Compound; System; Method; Remark; Lowest single-step barrier for H2 → M–H + OH (q = 0) [eV]; Lowest barrier for an elementary H2 migration step at charge 0 [eV]
an interstitial H2 molecule in amorphous InGaZnO4 (cooled at 3 K/ps); mean over sites beside voids; HSE06; "a learned potential made the glass; not checked against measurements"; 0.61; 0.81